Computed values

compound; symmetry; method; result
RbLi2SeCl; I4mm; HSE06+BSE; refractive index at 589 nm with excitons 2.025
Mg4CdS5; I-4m2; DFT (LDA); hole mass (harmonic mean over directions) 0.671 m_e